Computed values

Calculations on Ba3 O9 Sr1 V2 (No. 194) with PBE+U yield a net magnetic moment of 0.0 μB per atom.
With DFT-PBE, we obtain for rock-salt zirconium mononitride (No. 225) (+3% (001) biaxial strain) a lowest optical phonon at the zone centre (negative if imaginary) of 397.7 cm⁻¹.